DFT results

We ran DFT-PBEsol on chlorine impurity at the CSL Σ3 (111)[1-10] symmetric tilt boundary in face-centred cubic rhodium (area per solute atom of 0.75 nm²) (remark: the same calculation in r2SCAN missed its lab check) and found that its energy change on moving the solute from a substitutional site in bulk Rh to the most stable segregation site is -0.11 eV. When a molybdenum vacancy defect (Vac_Mo) in Mo3Al8 (C2/m) (the 4i Mo site, cell with β = 101°) is calculated with PBEsol + dilute-defect thermodynamics (remark: not checked against measurements), the effective energy of formation of the defect at low temperature, stoichiometric crystal is 1.89 eV. When an O atom (neighbours Ga at 1.85 Å (which has 3 O), In at 2.05 Å (5 O), In at 2.15 Å (5 O); 2.79 Å from the defect) at an O vacancy (charge +1; the missing O was bonded to 1 Ga and 3 Zn; nearest metals Ga at 1.8 Å, Zn at 2.5 Å, Zn at 2.5 Å, Zn at 2.7 Å and Zn at 3.7 Å) in amorphous InGaZnO4 with a low mass density of 5.24 g cm⁻³ is calculated with HSE06 on r2SCAN geometries (remark: not checked against measurements; a learned potential made the glass; this form is never the stable one in HSE06), the Fermi contact coupling A_iso of ¹⁷O is -67.7 MHz, the smallest-magnitude principal value of the ¹⁷O hyperfine tensor is -54.2 MHz, the intermediate-magnitude principal component of the oxygen-17 hyperfine interaction is -55.0 MHz and the largest-magnitude principal value of the ¹⁷O hyperfine tensor is -94.0 MHz. When nitrogen-site ruthenium (Ru_N) in Nb4N3 (I4/mmm) (most favorable crystallographically distinct site) is calculated with PBEsol on r2SCAN geometries (remark: not checked against measurements), the dissolution energy of Ru with bulk Ru and N2 as reference states is 7.48 eV.